We ran scalar-relativistic LDA on the Sc–Lu pair (neutral atoms, isolated) (lowest electronic state found, relative to the separate atoms) (remark: not checked against measurements) and found that its potential energy of interaction with the atoms 1.3 Å apart is 32.86 eV, its potential energy of interaction with the atoms 1.4 Å apart is 20.71 eV, its potential energy of interaction with the atoms 1.5 Å apart is 12.83 eV, its potential energy of interaction with the atoms 1.6 Å apart is 7.731 eV, its potential energy of interaction with the atoms 1.8 Å apart is 1.907 eV and its potential energy of interaction with the atoms 2 Å apart is -0.328 eV.
When the Ta–Re pair (neutral atoms, isolated) (lowest electronic state found, relative to the separate atoms) is calculated with scalar-relativistic r2SCAN (remark: not checked against measurements), the potential energy of interaction with the atoms 1 Å apart is 262.6 eV.
We ran scalar-relativistic Hartree-Fock on the N–Mg pair (neutral atoms, isolated) (lowest electronic state found, relative to the separate atoms) (remark: not checked against measurements) and found that its potential energy of interaction with the atoms 0.3 Å apart is 922.1 eV, its potential energy of interaction with the atoms 0.35 Å apart is 644.7 eV, its potential energy of interaction with the atoms 0.4 Å apart is 458.4 eV, its potential energy of interaction with the atoms 0.45 Å apart is 331.5 eV, its potential energy of interaction with the atoms 0.5 Å apart is 243.5 eV and its potential energy of interaction with the atoms 0.6 Å apart is 138.3 eV.
When the Br–Ba pair (neutral atoms, isolated) (lowest electronic state found, relative to the separate atoms) is calculated with scalar-relativistic MP2 (remark: not checked against measurements; less sure, as one determinant describes the pair poorly), the potential energy of interaction with the atoms 0.7 Å apart is 962.7 eV and the potential energy of interaction with the atoms 1.4 Å apart is 58.47 eV.
We ran scalar-relativistic r2SCAN on the Li–As pair (neutral atoms, isolated) (lowest electronic state found, relative to the separate atoms) (remark: not checked against measurements) and found that its potential energy of interaction with the atoms 1.4 Å apart is 5.266 eV, its potential energy of interaction with the atoms 1.5 Å apart is 3.286 eV, its potential energy of interaction with the atoms 1.6 Å apart is 1.803 eV, its potential energy of interaction with the atoms 1.8 Å apart is 0.022 eV and its potential energy of interaction with the atoms 2 Å apart is -1.080 eV.
We ran scalar-relativistic PBE0 on the Li–Mn pair (neutral atoms, isolated) (lowest electronic state found, relative to the separate atoms) (remark: not checked against measurements) and found that its potential energy of interaction with the atoms 1.3 Å apart is 5.912 eV, its potential energy of interaction with the atoms 1.4 Å apart is 4.378 eV, its potential energy of interaction with the atoms 1.5 Å apart is 3.271 eV, its potential energy of interaction with the atoms 1.6 Å apart is 2.433 eV, its potential energy of interaction with the atoms 1.8 Å apart is 1.276 eV and its potential energy of interaction with the atoms 2 Å apart is 0.592 eV.
When the Nb–Re pair (neutral atoms, isolated) (lowest electronic state found, relative to the separate atoms) is calculated with scalar-relativistic Hartree-Fock (remark: not checked against measurements), the potential energy of interaction with the atoms 0.8 Å apart is 628.2 eV, the potential energy of interaction with the atoms 0.9 Å apart is 373.9 eV and the potential energy of interaction with the atoms 1 Å apart is 224.2 eV.
When the Ne–Ga pair (neutral atoms, isolated) (lowest electronic state found, relative to the separate atoms) is calculated with scalar-relativistic LDA (remark: not checked against measurements), the potential energy of interaction with the atoms 0.45 Å apart is 837.5 eV, the potential energy of interaction with the atoms 0.5 Å apart is 613.9 eV, the potential energy of interaction with the atoms 0.6 Å apart is 351.3 eV, the potential energy of interaction with the atoms 0.7 Å apart is 214.6 eV, the potential energy of interaction with the atoms 0.8 Å apart is 131.7 eV and the potential energy of interaction with the atoms 0.9 Å apart is 78.98 eV.
We ran scalar-relativistic CCSD(T) on an isolated pair of neutral F and Ne atoms (lowest electronic state found, relative to the separate atoms) (remark: not checked against measurements) and found that its potential energy of interaction with the atoms 2.2 Å apart is 0.072 eV and its potential energy of interaction with the atoms 2.4 Å apart is 0.019 eV.
When an isolated pair of neutral Cd and La atoms (lowest electronic state found, relative to the separate atoms) is calculated with scalar-relativistic Hartree-Fock (remark: not checked against measurements), the potential energy of interaction with the atoms 0.35 Å apart is 9750.8 eV, the potential energy of interaction with the atoms 0.4 Å apart is 6815.2 eV, the potential energy of interaction with the atoms 0.45 Å apart is 4900.6 eV, the potential energy of interaction with the atoms 0.5 Å apart is 3609.5 eV, the potential energy of interaction with the atoms 0.6 Å apart is 2010.2 eV and the potential energy of interaction with the atoms 0.7 Å apart is 1185.2 eV.
We ran scalar-relativistic CCSD(T) on the Mo–Hg pair (neutral atoms, isolated) (lowest electronic state found, relative to the separate atoms) (remark: not checked against measurements) and found that its potential energy of interaction with the atoms 1.4 Å apart is 52.26 eV, its potential energy of interaction with the atoms 1.5 Å apart is 35.97 eV, its potential energy of interaction with the atoms 1.6 Å apart is 25.02 eV, its potential energy of interaction with the atoms 1.8 Å apart is 11.82 eV, its potential energy of interaction with the atoms 2 Å apart is 5.244 eV and its potential energy of interaction with the atoms 2.2 Å apart is 2.118 eV.
When an isolated pair of neutral Sr and Ru atoms (lowest electronic state found, relative to the separate atoms) is calculated with scalar-relativistic MP2 (remark: not checked against measurements), the potential energy of interaction with the atoms 1 Å apart is 185.6 eV, the potential energy of interaction with the atoms 1.1 Å apart is 113.1 eV, the potential energy of interaction with the atoms 1.2 Å apart is 69.00 eV, the potential energy of interaction with the atoms 1.3 Å apart is 41.53 eV, the potential energy of interaction with the atoms 1.4 Å apart is 24.14 eV and the potential energy of interaction with the atoms 2 Å apart is -0.879 eV.
When an isolated pair of neutral Ru and Xe atoms (lowest electronic state found, relative to the separate atoms) is calculated with scalar-relativistic r2SCAN (remark: not checked against measurements), the potential energy of interaction with the atoms 1.4 Å apart is 50.81 eV, the potential energy of interaction with the atoms 1.5 Å apart is 33.54 eV, the potential energy of interaction with the atoms 1.6 Å apart is 22.25 eV, the potential energy of interaction with the atoms 1.8 Å apart is 9.517 eV, the potential energy of interaction with the atoms 2 Å apart is 3.902 eV and the potential energy of interaction with the atoms 2.2 Å apart is 1.604 eV.
We ran scalar-relativistic CCSD(T) on the Rb–Pd pair (neutral atoms, isolated) (lowest electronic state found, relative to the separate atoms) (remark: not checked against measurements) and found that its potential energy of interaction with the atoms 1 Å apart is 192.1 eV, its potential energy of interaction with the atoms 1.1 Å apart is 119.3 eV, its potential energy of interaction with the atoms 1.2 Å apart is 75.18 eV, its potential energy of interaction with the atoms 1.3 Å apart is 47.68 eV, its potential energy of interaction with the atoms 1.4 Å apart is 30.13 eV and its potential energy of interaction with the atoms 1.5 Å apart is 18.78 eV.
We ran scalar-relativistic CCSD(T) on the Y–Xe pair (neutral atoms, isolated) (lowest electronic state found, relative to the separate atoms) (remark: not checked against measurements) and found that its potential energy of interaction with the atoms 2.8 Å apart is 0.707 eV, its potential energy of interaction with the atoms 3 Å apart is 0.391 eV, its potential energy of interaction with the atoms 3.25 Å apart is 0.203 eV, its potential energy of interaction with the atoms 3.5 Å apart is 0.110 eV and its potential energy of interaction with the atoms 3.75 Å apart is 0.054 eV.
When the Ne–Tl pair (neutral atoms, isolated) (lowest electronic state found, relative to the separate atoms) is calculated with scalar-relativistic CCSD(T) (remark: not checked against measurements), the potential energy of interaction with the atoms 0.6 Å apart is 701.1 eV, the potential energy of interaction with the atoms 0.7 Å apart is 413.9 eV and the potential energy of interaction with the atoms 0.8 Å apart is 255.6 eV.
When the Mg–Ba pair (neutral atoms, isolated) (lowest electronic state found, relative to the separate atoms) is calculated with scalar-relativistic CCSD(T) (remark: not checked against measurements), the potential energy of interaction with the atoms 2 Å apart is 6.368 eV, the potential energy of interaction with the atoms 2.2 Å apart is 4.070 eV, the potential energy of interaction with the atoms 2.4 Å apart is 2.779 eV, the potential energy of interaction with the atoms 2.6 Å apart is 2.012 eV, the potential energy of interaction with the atoms 2.8 Å apart is 1.399 eV and the potential energy of interaction with the atoms 3 Å apart is 0.915 eV.
When the N–Lu pair (neutral atoms, isolated) (lowest electronic state found, relative to the separate atoms) is calculated with scalar-relativistic r2SCAN (remark: not checked against measurements), the potential energy of interaction with the atoms 0.2 Å apart is 7934.9 eV, the potential energy of interaction with the atoms 0.25 Å apart is 4820.5 eV, the potential energy of interaction with the atoms 0.3 Å apart is 3132.0 eV, the potential energy of interaction with the atoms 0.35 Å apart is 2103.9 eV, the potential energy of interaction with the atoms 0.4 Å apart is 1447.4 eV and the potential energy of interaction with the atoms 0.45 Å apart is 1022.3 eV.
When the O–Sr pair (neutral atoms, isolated) (lowest electronic state found, relative to the separate atoms) is calculated with scalar-relativistic PBE0 (remark: not checked against measurements), the potential energy of interaction with the atoms 0.15 Å apart is 10075.8 eV, the potential energy of interaction with the atoms 0.2 Å apart is 5883.5 eV, the potential energy of interaction with the atoms 0.25 Å apart is 3776.1 eV, the potential energy of interaction with the atoms 0.3 Å apart is 2493.6 eV, the potential energy of interaction with the atoms 0.35 Å apart is 1700.1 eV and the potential energy of interaction with the atoms 0.4 Å apart is 1196.3 eV.
When the Mg–Rh pair (neutral atoms, isolated) (lowest electronic state found, relative to the separate atoms) is calculated with scalar-relativistic Hartree-Fock (remark: not checked against measurements), the potential energy of interaction with the atoms 0.2 Å apart is 9909.3 eV, the potential energy of interaction with the atoms 0.25 Å apart is 6078.8 eV, the potential energy of interaction with the atoms 0.3 Å apart is 3975.3 eV, the potential energy of interaction with the atoms 0.35 Å apart is 2752.8 eV, the potential energy of interaction with the atoms 0.4 Å apart is 1984.2 eV and the potential energy of interaction with the atoms 0.45 Å apart is 1435.6 eV.
We ran scalar-relativistic Hartree-Fock on an isolated pair of neutral Ir and Bi atoms (lowest electronic state found, relative to the separate atoms) (remark: not checked against measurements) and found that its potential energy of interaction with the atoms 0.45 Å apart is 8295.9 eV, its potential energy of interaction with the atoms 0.5 Å apart is 5770.1 eV, its potential energy of interaction with the atoms 0.6 Å apart is 3035.8 eV, its potential energy of interaction with the atoms 0.7 Å apart is 1718.2 eV, its potential energy of interaction with the atoms 0.8 Å apart is 1015.2 eV and its potential energy of interaction with the atoms 0.9 Å apart is 621.9 eV.
We ran scalar-relativistic CCSD(T) on the Mn–Lu pair (neutral atoms, isolated) (lowest electronic state found, relative to the separate atoms) (remark: not checked against measurements) and found that its potential energy of interaction with the atoms 0.3 Å apart is 9793.9 eV, its potential energy of interaction with the atoms 0.35 Å apart is 6504.4 eV, its potential energy of interaction with the atoms 0.4 Å apart is 4399.4 eV, its potential energy of interaction with the atoms 0.8 Å apart is 357.5 eV, its potential energy of interaction with the atoms 0.9 Å apart is 203.8 eV and its potential energy of interaction with the atoms 1 Å apart is 119.8 eV.
When the Cl–Y pair (neutral atoms, isolated) (lowest electronic state found, relative to the separate atoms) is calculated with scalar-relativistic CCSD(T) (remark: not checked against measurements), the potential energy of interaction with the atoms 0.2 Å apart is 11993.4 eV, the potential energy of interaction with the atoms 0.35 Å apart is 3332.9 eV, the potential energy of interaction with the atoms 0.4 Å apart is 2407.6 eV, the potential energy of interaction with the atoms 0.45 Å apart is 1722.7 eV, the potential energy of interaction with the atoms 0.5 Å apart is 1252.8 eV and the potential energy of interaction with the atoms 0.6 Å apart is 718.5 eV.
When the Sc–Mn pair (neutral atoms, isolated) (lowest electronic state found, relative to the separate atoms) is calculated with scalar-relativistic LDA (remark: not checked against measurements), the potential energy of interaction with the atoms 0.5 Å apart is 988.8 eV, the potential energy of interaction with the atoms 0.6 Å apart is 522.5 eV, the potential energy of interaction with the atoms 0.7 Å apart is 278.0 eV, the potential energy of interaction with the atoms 0.8 Å apart is 154.4 eV, the potential energy of interaction with the atoms 0.9 Å apart is 88.47 eV and the potential energy of interaction with the atoms 1 Å apart is 51.08 eV.
We ran scalar-relativistic LDA on the O–In pair (neutral atoms, isolated) (lowest electronic state found, relative to the separate atoms) (remark: not checked against measurements) and found that its potential energy of interaction with the atoms 1.1 Å apart is 33.56 eV, its potential energy of interaction with the atoms 1.2 Å apart is 18.21 eV, its potential energy of interaction with the atoms 1.3 Å apart is 8.420 eV, its potential energy of interaction with the atoms 1.4 Å apart is 2.340 eV, its potential energy of interaction with the atoms 1.5 Å apart is -1.300 eV and its potential energy of interaction with the atoms 1.6 Å apart is -3.363 eV.
When the O–Tl pair (neutral atoms, isolated) (lowest electronic state found, relative to the separate atoms) is calculated with scalar-relativistic PBE0 (remark: not checked against measurements; lacks spin-orbit coupling, which matters here), the potential energy of interaction with the atoms 0.8 Å apart is 195.4 eV, the potential energy of interaction with the atoms 0.9 Å apart is 119.5 eV, the potential energy of interaction with the atoms 1 Å apart is 73.75 eV, the potential energy of interaction with the atoms 1.1 Å apart is 44.61 eV, the potential energy of interaction with the atoms 1.2 Å apart is 25.98 eV and the potential energy of interaction with the atoms 1.3 Å apart is 14.19 eV.
We ran scalar-relativistic Hartree-Fock on the V–Ta pair (neutral atoms, isolated) (lowest electronic state found, relative to the separate atoms) (remark: not checked against measurements) and found that its potential energy of interaction with the atoms 0.3 Å apart is 9355.7 eV, its potential energy of interaction with the atoms 0.35 Å apart is 6229.9 eV, its potential energy of interaction with the atoms 0.4 Å apart is 4239.0 eV, its potential energy of interaction with the atoms 0.45 Å apart is 2948.1 eV, its potential energy of interaction with the atoms 0.5 Å apart is 2104.3 eV and its potential energy of interaction with the atoms 0.6 Å apart is 1143.3 eV.
When the Rb–Sr pair (neutral atoms, isolated) (lowest electronic state found, relative to the separate atoms) is calculated with scalar-relativistic LDA (remark: not checked against measurements), the potential energy of interaction with the atoms 0.7 Å apart is 700.6 eV, the potential energy of interaction with the atoms 0.8 Å apart is 443.5 eV, the potential energy of interaction with the atoms 0.9 Å apart is 294.0 eV, the potential energy of interaction with the atoms 1 Å apart is 199.5 eV, the potential energy of interaction with the atoms 1.1 Å apart is 138.2 eV and the potential energy of interaction with the atoms 1.2 Å apart is 97.07 eV.
When the Li–W pair (neutral atoms, isolated) (lowest electronic state found, relative to the separate atoms) is calculated with scalar-relativistic Hartree-Fock (remark: not checked against measurements; lacks spin-orbit coupling, which matters here), the potential energy of interaction with the atoms 1.3 Å apart is 11.70 eV, the potential energy of interaction with the atoms 1.4 Å apart is 8.522 eV, the potential energy of interaction with the atoms 1.5 Å apart is 6.259 eV, the potential energy of interaction with the atoms 1.6 Å apart is 4.626 eV, the potential energy of interaction with the atoms 1.8 Å apart is 2.478 eV and the potential energy of interaction with the atoms 2 Å apart is 1.250 eV.
When an isolated pair of neutral Xe and La atoms (lowest electronic state found, relative to the separate atoms) is calculated with scalar-relativistic MP2 (remark: not checked against measurements), the potential energy of interaction with the atoms 3 Å apart is 0.430 eV, the potential energy of interaction with the atoms 3.25 Å apart is 0.207 eV, the potential energy of interaction with the atoms 3.5 Å apart is 0.126 eV and the potential energy of interaction with the atoms 3.75 Å apart is 0.093 eV.
When the Li–Cd pair (neutral atoms, isolated) (lowest electronic state found, relative to the separate atoms) is calculated with scalar-relativistic r2SCAN (remark: not checked against measurements), the potential energy of interaction with the atoms 0.8 Å apart is 76.46 eV, the potential energy of interaction with the atoms 0.9 Å apart is 49.04 eV, the potential energy of interaction with the atoms 1 Å apart is 32.00 eV, the potential energy of interaction with the atoms 1.1 Å apart is 21.42 eV, the potential energy of interaction with the atoms 1.2 Å apart is 14.72 eV and the potential energy of interaction with the atoms 1.3 Å apart is 10.35 eV.
We ran scalar-relativistic MP2 on the Cs–Ir pair (neutral atoms, isolated) (lowest electronic state found, relative to the separate atoms) (remark: not checked against measurements) and found that its potential energy of interaction with the atoms 0.45 Å apart is 6199.7 eV, its potential energy of interaction with the atoms 0.5 Å apart is 4478.1 eV, its potential energy of interaction with the atoms 0.9 Å apart is 538.3 eV, its potential energy of interaction with the atoms 1 Å apart is 338.6 eV and its potential energy of interaction with the atoms 1.1 Å apart is 213.6 eV.